P-phase Cu2MoS4 (absolute temperature 300 K) was studied in r2SCAN+rVV10, where its median free path (heat carriers) equals 44 nm, its median speed (heat carriers) equals 2.4 km/s and its median lifetime (heat carriers) equals 16 ps.

Mg6GaO8 in Fm-3m was studied in DFT-r2SCAN, where its net magnetic moment equals 0.07 μB per atom.

Within HSE06+SOC, p-type conduction in ordered Hf0.5Zr0.5O2 in P-1 is found to have a Seebeck coefficient at 600 K (doping 1e+18 per cm³) of 749 μV/K, a Seebeck coefficient at 600 K (doping 1e+19 per cm³) of 551 μV/K, a Seebeck coefficient at 600 K (doping 1e+20 per cm³) of 353 μV/K and a Seebeck coefficient at 600 K (doping 1e+21 per cm³) of 157 μV/K.

Within r2SCAN+SOC, BaGe in Cmcm (remark: The undoped crystal's own electrons and holes change the coefficient by 10 μV/K or more up to 10²⁰ per cm³ at 300 K, up to 10²¹ at 600 K and up to 10²¹ at 900 K, and the second set's often at heavier doping and lower temperature too. Those values, of which some even have their sign reversed, hang on the overlap, and on giving electrons and holes the same relaxation time. r2SCAN can close a real gap. HSE06 gives these bands no gap) is found to have a undoped Seebeck coefficient (a, 300 K) of -4 μV/K, a undoped Seebeck coefficient (a, 600 K) of -8 μV/K, a undoped Seebeck coefficient (a, 900 K) of -10 μV/K, a undoped Seebeck coefficient (b, 300 K) of -72 μV/K, a undoped Seebeck coefficient (b, 600 K) of -113 μV/K and a undoped Seebeck coefficient (b, 900 K) of -145 μV/K.